DFT results

lithium vanadium nitride LiVN2 (space group No. 122), point defect Sn_V, 1 out of 10; r²SCAN; total spin moment m_s of the cell: 1 Bohr magnetons; maximum local spin moment: 0.075 Bohr magnetons
Y4PSe2S (space group No. 10); r²SCAN+SOC; D(E) averaged from about 0.4 eV below to about 0.4 eV above E_F: 0.363 states/eV per atom
orthorhombic BeSiN2 (space group Pna21), Ge substituting for Si, 1 in 8; r²SCAN+D3(BJ); calculated widest band gap in the vicinity of the Fermi level: 5.754 eV; calculated HOMO-LUMO gap: 5.754 eV
CaLaBi6 (space group P4/mmm), In substituting for Bi (next to 8 Bi and 4 Ca), 1 in 24; r²SCAN+SOC (remark: doubtful); energy of substitution: -0.17 eV
intermetallic V2MoAu (space group No. 123); r²SCAN; atomic volume: 14.8 Å^3/atom
VW2Si6 (space group Immm), (010) surface, 15.6 Å film; r²SCAN+rVV10 (remark: doubtful: it includes the strain energy of another functional's geometry); surface energy σ: 2.85 J m-2
ReTe2, (001) film, about 13 Å thick, with S for the outermost Te; PBEsol; calculated energy gap: 0.00 eV
cobalt hafnium zirconium silicide Co6HfZr2Si6 (space group No. 69); r²SCAN+rVV10; atomic volume: 13.1 Å^3/atom
intermetallic AgIn4 (space group No. 87); PET-OMAD-S (machine-learned potential); G_VRH: 5.06 GPa; VRH-averaged elastic modulus E: 14.70 GPa; stiffness matrix element C11: 68.35 GPa; stiffness matrix element C12: 45.37 GPa; stiffness matrix element C13: 44.56 GPa; stiffness matrix element C33: 53.42 GPa
Co2PtPd (space group P4/mmm); EAM (force field); G_VRH: 65.26 GPa; VRH-averaged elastic modulus E: 177.3 GPa; stiffness matrix element C11: 315.1 GPa; stiffness matrix element C12: 135.1 GPa; stiffness matrix element C13: 185.1 GPa; stiffness matrix element C33: 238.0 GPa
intermetallic ScCo2 (space group No. 227), point defect V_Sc[0], Sc-rich case, periodic cell with 24 atoms; r²SCAN; ΔE_f: 2.27 eV
intermetallic AgCu4Al2, (100) thin film, around 8 Å in thickness, indices relative to the ordered structure's axes, outermost Ag exchanged for Rh; HSE06; D(E) averaged from about 0.2 eV below to about 0.2 eV above E_F: 0.307 states/eV per atom